DFT results

Formula  Space group  System  Theory  Remark  Result
β-Ga2O3  -  substitutional lithium impurity at the gallium site next to the oxygen vacancy, Ga site with 4 O neighbours at a mean 1.84 Å and O site with 3 Ga neighbours at a mean 1.91 Å, magnetic moment 2 μ_B at q = +2 and 1 μ_B at q = +1  DD-r2SCAN  the host also self-traps holes; such barriers missed their lab check, and real ones can be far lower  Marcus capture barrier (hole capture at charge +1) 0.00 eV
4H-CSi  P63mc  substitutional titanium impurity at the silicon site next to hydrogen in an interstitial position, at a cubic (k) Si lattice site, total spin moment 0 μB in the +1 charge state and 1 μB in the 0 charge state  HSE06  one charge is never the lowest (negative U); such barriers missed their lab check, and real ones can be far lower  Marcus capture barrier (electron capture at charge +1) 0.06 eV
monoclinic HfO2  -  substitutional tungsten impurity at the hafnium site next to the hafnium vacancy, spin state with total moment 1 μB for defect charge +1 and 0 μB for defect charge 0, metastable form of the defect at charge 0  HSE06  one charge is never the lowest (negative U); the host also self-traps holes; such barriers missed their lab check, and real ones can be far lower  Marcus capture barrier (hole capture at charge 0) 0.01 eV
monoclinic O2Zr  -  substitutional technetium impurity at the zirconium site, net magnetization 1 μB (q = -2), 2 μB (q = -3)  DD-r2SCAN  the spin is unsure; a lower electronic state was found; one charge is never the lowest (negative U); one vibration describes it poorly; from an extrapolated curve; such barriers missed their lab check, and real ones can be far lower  Marcus capture barrier (electron capture at charge -2) 0.27 eV
zinc-blende SiGe  F-43m  Ag on Si's site, an ordered alloy, net spin 1 μB at charge 0 and 2 μB at charge -1  HISS  the spin is unsure; other motions may carry the capture; such barriers missed their lab check, and real ones can be far lower  Marcus capture barrier (electron capture at charge 0) 0.80 eV
HfZrO4  Pc  C on O's site, on the O site with 2 Hf + 2 Zr neighbours at a mean 2.19 Å, net spin 0 μB at charge +2 and 1 μB at charge +1, in a metastable form at charge +1  HISS  it has rearranged away from the named sites; one charge is never the lowest (negative U); such barriers missed their lab check, and real ones can be far lower  Marcus capture barrier (electron capture at charge +2) 0.02 eV
wurtzite AlN  P63mc  Hf on Al's site next to a vacancy of N, net spin 0 μB at charge +2 and 1 μB at charge +1  r²SCAN  the pair isn't bound at some charges; such barriers missed their lab check, and real ones can be far lower  Marcus capture barrier (electron capture at charge +2) 1.34 eV; classical capture barrier from the configuration-coordinate curves (hole capture at charge +1) 0.96 eV; Marcus capture barrier (hole capture at charge +1) 0.83 eV
β-N4Si3  -  substitutional carbon impurity at the silicon site next to a substitutional carbon impurity at the silicon site, spin state with total moment 0 μB for defect charge 0 and 1 μB for defect charge -1, metastable form of the defect at charge -1  r²SCAN  one charge is never the lowest (negative U); the pair isn't bound at some charges; other motions may carry the capture; such barriers missed their lab check, and real ones can be far lower  Marcus capture barrier (electron capture at charge 0) 0.23 eV
C  Fd-3m  magnesium substitutional next to the vacancy, net magnetization 1 μB (q = +1), 0 μB (q = 0)  DD-r2SCAN  the spin is unsure; may be a broken-symmetry spin state; such barriers missed their lab check, and real ones can be far lower  Marcus capture barrier (hole capture at charge 0) 0.19 eV
rutile O2Ti  P42/mnm  substitutional palladium impurity at the titanium site, net magnetization 1 μB (q = -1), 2 μB (q = -2)  r²SCAN  a lower electronic state was found; depends on the cell's size; the host also self-traps holes; such barriers missed their lab check, and real ones can be far lower  Marcus capture barrier (hole capture at charge -2) 0.10 eV
bixbyite In2O3  -  substitutional cadmium impurity at the indium site, on In bonded to 6 O at 2.19 Å on average, magnetization 2 μB per cell at charge +1 and 1 μB per cell at charge 0  HISS  the same atoms are lower as another defect; the carrier changes its orbital on the way; such barriers missed their lab check, and real ones can be far lower  Marcus capture barrier (electron capture at charge +1) 0.44 eV
diamond cubic Si  Fd-3m  antimony substitutional next to a tellurium substitutional, net magnetization 0 μB (q = +3), 1 μB (q = +2)  HSE06  the pair isn't bound at some charges; such barriers missed their lab check, and real ones can be far lower  Marcus capture barrier (electron capture at charge +3) 0.92 eV; classical capture barrier from the configuration-coordinate curves (hole capture at charge +2) 0.02 eV; Marcus capture barrier (hole capture at charge +2) 0.02 eV
α-quartz O2Si  -  boron in an interstitial position, net magnetization 0 μB (q = +3), 1 μB (q = +2)  r²SCAN  one charge is never the lowest (negative U); an unsure charge correction; the carrier changes its orbital on the way; one vibration describes it poorly; from an extrapolated curve; such barriers missed their lab check, and real ones can be far lower  Marcus capture barrier (electron capture at charge +3) 0.06 eV; Marcus capture barrier (hole capture at charge +2) 0.04 eV